First-principles data

Q: What does r²SCAN molecular dynamics give for the recoil ejection of SiCl2 from the surface of reconstructed OH-terminated amorphous SiO<sub>2</sub> surface with 4.1 HCl/nm² added (simulated at 0 K in a 1.45 nm² cell, one trajectory: SiCl<sub>2</sub> (2 Si-O bonds to the surface, Si 2.29 Å below the highest atom) kicked as a whole along the outward normal with 24.4 eV, the departing fragment being the kicked atoms plus any ligands held on them, less any that have broken away) (remark: a learned potential made the glass)?
A: The force pulling the departing fragment back (at 7.84 fs) is 7.64 eV/Å, the force pulling the departing fragment back (at 15.82 fs) is 8.73 eV/Å, the force pulling the departing fragment back (at 25.54 fs) is 8.39 eV/Å, the force pulling the departing fragment back (at 35.95 fs) is 4.04 eV/Å, the force pulling the departing fragment back (at 47.95 fs) is 4.33 eV/Å and the force pulling the departing fragment back (at 61.45 fs) is 4.97 eV/Å.

Task: estimate the rev-vdW-DF2//r²SCAN+rVV10 result for the reaction GaCH3* → Ga* + CH3* (decomposition of an adsorbed fragment; the group's CH3 moves to a surface Ge atom that is two bonds from its site) bridging the two atoms of one dimer (Ge and Ge) on otherwise adsorbate-free Ge(001)-(2×1) (in-plane supercell area 2.56 nm²) (remark: r2SCAN+rVV10 missed its lab check on barriers; the surface rearranged as it relaxed).
Answer: activation barrier (from the start of the path) 0.83 eV and reverse barrier 1.44 eV

Q: What does r2SCAN give for vanadium diffusion via vacancies in Ti<sub>2</sub>CN (I4<sub>1</sub>/amd) (ordered compound, not a random alloy, X_Ti–V_Ti pair (X = migrating atom))?
A: The Bader charge of V (at the transition state) is 1.55 e, the magnetic moment of V (at the transition state) is 0 μB, the relaxation volume (at the transition state) is 3.0 Å³, the shortest V-C distance (at the transition state) is 1.98 Å, the shortest V-N distance (at the transition state) is 1.99 Å and the shortest V-Ti distance (at the transition state) is 2.50 Å.

Task: estimate the non-spin-polarized r²SCAN+rVV10//rev-vdW-DF2 result for the reaction Ir(C2H4)(Cp)* → Ir(Cp)* + C2H4* on Ir(100) (remark: the same calculation in rev-vdW-DF2 missed its lab check; these minima needn't be the lowest).
Answer: forward barrier from the local minimum just before the transition state 0.189 eV and reverse barrier from the local minimum just after the transition state 0.681 eV

Q: What does r²SCAN on r²SCAN+rVV10 geometries give for a Cl atom (in Cl3Si; bonded to Si, and to Zn of the surface; Cl-Si 2.10 Å, Cl-surface Zn 2.56 Å) of the adsorbed product of the step Si2Cl6 → SiCl3* + SiCl3* (SiCl3 = trichlorosilyl) on clean wurtzite ZnO(10-10) (adsorbate coverage of 0.75 per nm²) (remark: the product may have lower forms)?
A: The Bader charge of Cl (ground state) is -0.72 e, the Bader charge of Cl (with the core hole, counting its charge) is -0.01 e and the adsorbate's gain of Bader electrons with the core hole (which overstates the charge transfer) is 0.18.

Task: estimate the r²SCAN ΔSCF result for a S–S defect pair (S<sub>N</sub>–S<sub>N</sub>) in wurtzite AlN (P6<sub>3</sub>mc) (charge 0, atom: S with 4 Al at 2.14 to 2.25 Å, part of the defect) (remark: such values missed their lab check, which had only other elements).
Answer: core-level S 2p binding-energy shift (relative to S on N's site at charge +1) -1.36 eV, initial-state part of the S 2p shift (relative to S on N's site at charge +1) -1.11 eV and final-state (screening) part of the S 2p shift (relative to S on N's site at charge +1) -0.25 eV

Q: What does HSE06 ΔSCF on r²SCAN+rVV10 geometries give for a surface Hf atom (bonded to 5 O and N, and to O of the adsorbate; 1.2 Å below the adsorbate-free surface's top heavy atom) beside intact adsorbed acetylacetone (enol) on amine-functionalized monoclinic HfO<sub>2</sub>(001) bearing 3.8 bridging NH<sub>2</sub> and 3.8 bridging OH groups per square nanometer (adsorbate coverage of 0.95 per nm²) (remark: its lab check passed, but had no case like this; the surface is metastable, as it has a lower form; at best metastable, as a reacted form is lower; less sure for a transition metal in a compound)?
A: The core-level Hf 4f7/2 binding-energy shift (relative to the substrate's own line) is -0.03 eV.

Task: estimate the HSE06 on r²SCAN+rVV10 geometries result for lanthanum-doped Hf<sub>0.75</sub>Zr<sub>0.25</sub>O<sub>2</sub>, monoclinic P21/c polymorph, 12.5% cation-site substitution, 3.12% of O sites vacant as compensation (fully relaxed, single Hf<sub>21</sub>Zr<sub>7</sub>La<sub>4</sub>O<sub>62</sub> SQS) (remark: not checked against measurements).
Answer: computed band gap (counting any defect levels) 5.17 eV